First-principles data

Crystal & Symmetry & System & Functional & Remark & Result \\
\hline
ZnCdSn2P3As & P1 & - & HSE & - & computed band gap 1.2 eV \\
LaSc2H3At6 & Cm & - & r2SCAN+D3(BJ) & - & computed smallest direct gap 2.490 eV \\
AgSnBi & F-43m & - & GGA-PBEsol & - & lowest optical phonon at the zone centre (negative if imaginary) 71.07 cm⁻¹ \\
Sc2SiGeO7 & Cm & -2.25% biaxial strain in the (001) plane & AK13 & - & mean electronic relative permittivity 3.373; long-wavelength refractive index (mean over directions) 1.837 \\
CoFe2Cu2 & P2/m & - & MS-B86bl & doubtful: it includes the strain energy of another functional's geometry & formation energy 0.1 eV per atom \\
Rh4As4Se3S & R3 & - & evGW0@PBEsol & - & computed band gap 1.7 eV \\
ScAlNb2O8 & P2 & - & DD-r2SCANH & - & computed band gap 5.3 eV \\
NaHS & I4/m & -1.2% isotropic strain within the (001) plane & r²SCAN & - & volume 17 Å³ per atom \\